With HSE06, we obtain for the (010) Co1 Ni1 surface in Pnma (7.9 Å slab) (remark: doubtful) a work function of 4.37 eV.

With PBEsol, we obtain for the (110) Ag1 Ga2 Pd8 surface in C2/m (7.6 Å slab) a surface energy of 1.76 J/m2.

Calculations on the (110) surface of MgAg8Sn2 in C2/m (11.8 Å film) with HSE06 yield a work function of 4.16 eV.

Calculations on CuAgAl2STe3 in P1 with rMS-RPBEl yield a hole mass (harmonic mean over directions) of 0.352 m_e.